Calculated properties

We ran MACE-MPA-0 (machine-learned potential) on spinel Ge2SiN4 and found that its energy difference with respect to the Imma (form 1) structure is 75.74 meV/atom.